At the HSE06 on r²SCAN geometries level, an O atom (bonded to 3 In and 1 Zn; 3.25 Å from the defect) at an O vacancy holding two H (charge 0; as two H on metals; the missing O was bonded to 2 In and 1 Ga; nearest metals In at 1.8 Å, In at 2.1 Å, Ga at 2.9 Å, In at 3.2 Å and In at 3.5 Å) in amorphous In-Ga-Zn oxide (In:Ga:Zn = 10:1:1) (remark: such values missed their lab check; a learned potential made the glass) shows a C_Q(¹⁷O) of -2.03 MHz. According to HSE06 + one-dimensional multiphonon theory, a complex of a Ge-on-Si substitution and a missing Si atom in 4H-carborundum (P63mc) (on the hexagonal site of Si and the hexagonal site of Si, net spin 2 μB at charge 0 and 3 μB at charge -1, in a metastable form at charge 0) (remark: the same atoms are lower as another defect; may be a broken-symmetry spin state; the pair isn't bound at some charges; other routes probably dominate; such values missed their lab check badly, and real capture can be far faster) has a hole capture cross-section σp at 300 K via direct multiphonon emission, defect charge q = -1 before capture of 3.5e-19 cm², a hole capture cross-section σp at 150 K via direct multiphonon emission, defect charge q = -1 before capture of 4e-19 cm², a hole capture cross-section σp at 450 K via direct multiphonon emission, defect charge q = -1 before capture of 5.4e-19 cm², a direct multiphonon rate coefficient for hole capture at T = 300 K into the defect with initial charge q = -1 of 3.2e-12 cm³/s and an Ea of the hole-capture cross-section σp(T) around 300 K (initial charge state q = -1) of 0.01 eV. According to ωB97M-V/C-PCM//B3LYP-D4, water-induced Sn–N bond breaking at an oxidized tin nitride surface under aqueous conditions (cluster model: SnF3-NHSn(OH)3) (3 further explicit waters, in pure water, hydrolysis) (remark: this method missed its lab check; the change with temperature is unreliable; the metal has fewer neighbors than in many solids, so may react far more easily than its film; the metal may hold too few waters; ωB97M-V's barriers on metals are below measured ones; forms with a further bridge, which can be much lower, were left out) has a log10 of the pseudo-first-order Eyring rate constant per bond in s⁻¹ at 80 °C in pure water of 0.1 and a log10 of the pseudo-first-order Eyring rate constant per bond in s⁻¹ at 160 °C in pure water of 2.5. At the r²SCAN ΔSCF on HSE06 geometries level, a Zr atom (bonded to 7 O at 2.08 to 2.23 Å; 2.2 Å from the defect's centre; 4.0 Å into the amorphous ZrO2 from the interface) at an O vacancy (charge +2; 4.1 Å into the amorphous ZrO2 from the interface) in a stack of all-amorphous ZrO2-on-Al2O3 stack (remark: atoms' shifts narrowly missed their lab check; one small model of the interface; includes a wider rearrangement of the stack) shows a Zr 3d chemical shift relative to the same atom in the absence of the defect of 0.49 eV. According to transition-state theory on PBEsol with r²SCAN+rVV10's prefactor, a single Si adatom on the Al(110) surface (remark: the same calculation in r2SCAN+rVV10 missed its lab check on barriers) has a Γ_hop per path in the easiest direction at 25 °C of 0.62 s⁻¹, a Γ_hop per path in the easiest direction at 100 °C of 240 s⁻¹, a Γ_hop per path in the easiest direction at 250 °C of 200000 s⁻¹ and a Γ_hop per path in the easiest direction at 400 °C of 8.7e+06 s⁻¹. According to r²SCAN on r²SCAN+rVV10 geometries, a surface W atom (bonded to H and 10 W, and to C and Al of the adsorbate; 0.1 Å above the adsorbate-free surface's top heavy atom) beside intact adsorbed AlMe3 on bare W(110) (coverage 0.88 per nm²) (remark: at best metastable, as a reacted form is lower) has a Bader atomic charge q(W) in the electronic ground state of -0.07 e and a W Bader charge (core-hole state, incl. hole charge) of -0.68 e. At the HSE06 on r²SCAN geometries level, an O atom (bonded to 1 In and 2 Ga at 1.84 to 2.18 Å) in amorphous InGaZnO_x (In/Ga/Zn molar ratio 1/3/2) (defect-free, quenched sample 8) (remark: such values missed their lab check; a learned potential made the glass) shows a C_Q(¹⁷O) of 4.89 MHz. At the CCSD(T)//ωB97X-D3(BJ) level, the gas-phase dissociation SiCl2(OtBu) → SiCl2 + OtBu (remark: not checked against measurements) shows a bond strength (BDE, 0 K) of 3.17 eV. At the RPBE//r²SCAN+rVV10 level, the reaction Ag* + THF(g) → Ag(THF)* at a top Ag atom (originally bonded to 4 Cl) on AgCl (100) (1.81 nm² cell) (remark: not checked against measurements; the whole slab distorted, so it may not be the real surface) shows a ΔE of ligand uptake of 0.29 eV. According to r²SCAN on r²SCAN+rVV10 geometries, a Hf atom (in C9H24HfN3; bonded to 3 N, and to 2 N of the surface) of reacted Hf(NEtMe)4 (split into C9H24HfN3 (on Al and N) and C3H8N (on Al)) on bare AlN(10-10) (coverage 0.59 per nm²) (remark: other products may be lower) has a Bader atomic charge q(Hf) in the electronic ground state of 2.35 e, a Hf Bader charge (core-hole state, incl. hole charge) of 2.26 e and an adsorbate's uptake of Bader electrons in response to core ionisation (overstates the charge transfer) of 0.47. At the r²SCAN level, an O atom (bonded to 1 Ga and 2 Zn; to 1 Ga and 3 Zn without the defect; 1.77 Å from the defect) at interstitial H (charge +1; as a hydroxyl; nearest metals Zn at 2.3 Å, Zn at 2.4 Å, Zn at 2.5 Å, Zn at 2.6 Å and In at 2.8 Å) in amorphous InGaZnO_x (In/Ga/Zn molar ratio 1/3/6) (remark: not checked against measurements; a learned potential made the glass; includes a lasting rearrangement of the glass; without the cell's charged background, about 0.2 eV higher per unit of positive charge; with the core hole its sign may differ) shows an O 1s binding energy shift in the initial-state approximation, relative to the O mean in the pristine film of -0.50 eV and an initial-state contribution to the O 1s binding energy shift, referenced to the same atom with no defect present of -0.22 eV. At the HSE06//r²SCAN+rVV10 level, a rearranged form of fluorinated hexagonal La2O3(0001), with F (1.20 nm² cell) shows an E_HOMO of the slab's top half (vs. vacuum level) of -7.08 eV and a LUMO energy of the top half of the slab with respect to the vacuum level of -0.87 eV.